We ran DFT-r2SCAN on a neutral Cr vacancy (site 1 of 3) in V3Cr5 in Cmmm (32-atom cell, V-rich) and found that its formation energy E_f is 4.19 eV.
When a (001) film of ScNiAl2 (about 13 Å thick) is calculated with SCAN+rVV10, the workfunction is 4.12 eV.
When the (010) surface plane of BaAuBiSe3 in P21/m, monoclinic (8.5 Å film) is calculated with DFT-PBEsol (remark: doubtful: the cells may differ in a second way, such as a distortion that only some of them made, so their differences needn't come from the stated change), the γ_surf is 0.35 J/m2.
When the (100) surface of Ir5Rh4 in I4/mmm (4.0 Å film) is calculated with optB88-vdW (remark: doubtful: it includes the strain energy of another functional's geometry), the γ_surf is 2.80 J/m2.